DFT results

| Crystal | Symmetry | Case | Theory | Remark | Result |
|---|---|---|---|---|---|
| ZrNbSn (100) surface | I4/mmm | slab thickness = 8.0 Å | r²SCAN+D3(BJ)-ATM | - | surface energy 2.25 J/m² |
| alpha-TiAu | - | point defect Pd$_\text{Ti}$, 1 out of 16 | BEEF-vdW | doubtful: it includes the strain energy of another functional's geometry | substitution energy 0.80 eV |